Calculated properties

With r²SCAN+rVV10, we obtain for the reaction O-H* + Hf(NMe2)4 → O-Hf(NMe2)3* + HNMe2 (Hf(NMe2)4 = tetrakis(dimethylamido)hafnium) at a full inhibitor layer of imidazole (bound by imidazole + OH* → C3H3N2* + H2O; 3.3 per nm²), less one molecule per cell, on amorphous HfO2 with 6.7 OH/nm² (slab cell with a surface area of 1.19 nm²) (remark: not checked against measurements; from a constrained structure, not a true saddle; one patch of a glass that a learned potential made) a transition-state energy (relative to the separated reactants) of -1.22 eV, an activation barrier (from the adsorbed state) of 0.05 eV and a shift of the transition-state energy by the inhibitor (inhibited less uninhibited surface, each at its best site) of 0.84 eV.
Calculations on the reaction Ru(dmbd)(CO)3 → Ru(dmbd)(CO)2* + CO (Ru(dmbd)(CO)3 = tricarbonyl(2,3-dimethylbutadiene)ruthenium) on fluorine-terminated TiN(111) with fluorine on every site that the next nitrogen layer would occupy (slab cell with a surface area of 0.93 nm²) with r²SCAN+rVV10 (remark: this method missed its lab check on barriers; a higher saddle may lie on the way) yield an activation barrier (from the adsorbed state) of 1.75 eV and a transition-state energy (relative to the separated reactants) of 1.16 eV.
Calculations on dimethylbis(methylcyclopentadienyl)hafnium adsorbed on Co (0001), bare (in-plane cell area 1.47 nm², pressure of the gas 10 Pa) with transition-state theory on rev-vdW-DF2//r²SCAN+rVV10 (remark: this method missed its lab check on desorption) yield a log10 of the equilibrium fractional coverage by the intact molecule, ignoring reactions (250 °C) of -4.1.
With transition-state theory on rev-vdW-DF2//r²SCAN+rVV10, we obtain for the reaction [C6H5N]H* + Hf(NMe2)4 → [C6H5N]Hf(NMe2)3* + HNMe2 (Hf(NMe2)4 = tetrakis(dimethylamido)hafnium) at a full inhibitor layer of aniline (bound by aniline → C6H6N* + ½ H2; 3.7 per nm²) on Cu (110), bare (in-plane cell area 1.08 nm², pressure of the gas 10 Pa) (remark: not checked against measurements; a lower path may exist; an unconfirmed saddle; the separated products may be too high; with estimated vibrations) a log10 of the net rate per site in s⁻¹, ignoring competing reactions (150 °C) of -20.5, a log10 of the net rate per site in s⁻¹, ignoring competing reactions (250 °C) of -17.6 and a log10 of the net rate per site in s⁻¹, ignoring competing reactions (350 °C) of -15.6.
Calculations on the reaction CoCp2 → C10H9Co* + H* (by C-H scission; CoCp2 = bis(cyclopentadienyl)cobalt) at a full inhibitor layer of bis(dimethylamino)dimethylsilane (bound by SiMe2(NMe2)2 → SiC6H17N2* + ½ H2; 1.9 per nm²) on bare Ru(0001) (1.57 nm² cell) with r²SCAN+rVV10 (remark: not checked against measurements; the inhibitors move aside, over an unknown barrier) yield a transition-state energy (relative to the separated reactants) of 0.24 eV, an activation barrier (from the adsorbed state) of 0.98 eV, a shift of the transition-state energy by the inhibitor (inhibited less uninhibited surface, each at its best site) of 1.86 eV and a reaction energy (from the separated reactants to the adsorbed products) of -0.71 eV.
With transition-state theory on rev-vdW-DF2//r²SCAN+rVV10, we obtain for the reaction [C4H12NSi]* + Mo(MeCp)(CO)2(NO) → [C4H12NSi]Mo(MeCp)(CO)(NO)* + CO (Mo(MeCp)(CO)2(NO) = dicarbonyl(methylcyclopentadienyl)(nitrosyl)molybdenum) at a full inhibitor layer of bis(dimethylamino)dimethylsilane (bound by SiMe2(NMe2)2 + H* → SiC4H12N* + C2H7N; 2.1 per nm²) on amorphous SiO2 with 4.1 OH per nm² (1.45 nm² cell, gas at 10 Pa) (remark: not checked against measurements; an unconfirmed saddle; one patch of a glass that a learned potential made; the slab has a lower form; with estimated vibrations) a log10 of the net rate per site in s⁻¹, ignoring competing reactions (150 °C) of -15.4, a log10 of the net rate per site in s⁻¹, ignoring competing reactions (250 °C) of -12.7 and a log10 of the net rate per site in s⁻¹, ignoring competing reactions (350 °C) of -10.9.
Calculations on tetrakis(dimethylamido)titanium adsorbed on a full inhibitor layer of acetylacetone (enol) (bound by Hacac + OH* → C5H7O2* + H2O; 2.0 per nm²) on amorphous TiO2 with 4.1 OH/nm² (slab cell with a surface area of 1.46 nm²) with optB88-vdW//r²SCAN+rVV10 (remark: not checked against measurements; one patch of a glass that a learned potential made) yield a molecular adsorption energy (negative if bound) of -1.38 eV.
Calculations on the reaction O-[C3H9Si]* + InMe3 → O-InMe2* + [C3H9Si]Me (InMe3 = trimethylindium) at a full inhibitor layer of (dimethylamino)trimethylsilane (bound by SiMe3(NMe2) + H* → SiC3H9* + C2H7N; 2.7 per nm²) on amorphous Al2O3 with 7.2 OH per nm² (1.11 nm² cell) with r²SCAN+rVV10 (remark: one patch of a glass that a learned potential made; the slab has a lower form) yield a Bader charge of the reacting O atom at the transition state of -1.62 e, a Bader charge of the reacting Si atom at the transition state of 2.95 e, a Bader charge of the reacting In atom at the transition state of 1.42 e and a Bader charge of the reacting C atom at the transition state of -0.55 e.
Calculations on the reaction [C8H17S]* + HfCp(NMe2)3 → NMe2* + [C8H17S]Hf(C5H5)(NMe2)2 (HfCp(NMe2)3 = (cyclopentadienyl)tris(dimethylamido)hafnium) at a full inhibitor layer of 1-octanethiol (bound by OctSH → C8H17S* + ½ H2; 6.1 per nm²) on bare W(110) (1.48 nm² cell) with optB88-vdW//r²SCAN+rVV10 (remark: not checked against measurements; an inhibitor lifts off the surface, over an unknown barrier; from a constrained structure, not a true saddle) yield a transition-state energy (relative to the separated reactants) of 10.37 eV and an activation barrier (from the adsorbed state) of 11.06 eV.
Calculations on the reaction N-H* + APTES → N-Si(OEt)2(C3H8N)* + EtOH (APTES = (3-aminopropyl)triethoxysilane) on amorphous Si3N4 with 4.3 NH2 and 4.3 NH per nm² (1.16 nm² cell, gas at 10 Pa) with transition-state theory on ωB97M-V//r²SCAN+rVV10 (remark: r2SCAN+rVV10 missed its lab check on sticking probabilities; a higher saddle may lie on the way; an unconfirmed saddle; an upper limit; crowded by its periodic images; from a constrained structure, not a true saddle; its edge-sharing tetrahedra may be unusually reactive; one patch of a glass that a learned potential made; the slab has a lower form; with estimated vibrations) yield a log10 of the rate constant of the reaction from the adsorbed state in s⁻¹ (250 °C) of -2.3.
With transition-state theory on HSE06-D3(BJ)//r²SCAN+rVV10, we obtain for the reaction Ru(tmm)(CO)3 → RuC7H6O3* (in which the surface's O-H bond parts; Ru(tmm)(CO)3 = tricarbonyl(trimethylenemethane)ruthenium) at a full inhibitor layer of (dimethylamino)trimethylsilane (bound by SiMe3(NMe2) + H* → SiC3H9* + C2H7N; 2.8 per nm²), less one molecule per cell, on hydroxylated wurtzite ZnO(0001) (5.6 bridging OH/nm²) (in-plane cell area 1.44 nm², pressure of the gas 10 Pa) (remark: not checked against measurements; the polar slab has an unscreened field; with estimated vibrations) a Arrhenius activation energy of the reaction from the adsorbed state (250 °C) of 0.57 eV, a log10 of the rate constant of the reaction from the adsorbed state in s⁻¹ (250 °C) of 6.4 and a log10 of the forward rate per site in s⁻¹, ignoring the reverse reaction (250 °C) of 0.2.
Calculations on the reaction C2H5O* + H2 → EtOH + H* at a full inhibitor layer of ethanol (bound by EtOH + OH* → C2H5O* + H2O; 3.4 per nm²) on a-WO3 surface (4.1 OH nm⁻²) representing the native oxide of tungsten (in-plane cell area 1.46 nm², pressure of the gas 10 Pa) with transition-state theory on r²SCAN+rVV10 (remark: this method missed its lab check on layers' densities and losses; one patch of a glass that a learned potential made; the loss may only thin the layer) yield a log10 of the net rate per site in s⁻¹, ignoring competing reactions (150 °C) of -20.6, a log10 of the net rate per site in s⁻¹, ignoring competing reactions (250 °C) of -16.2, a log10 of the net rate per site in s⁻¹, ignoring competing reactions (350 °C) of -13.2 and a log10 of the net rate per site in s⁻¹, ignoring competing reactions (450 °C) of -11.0.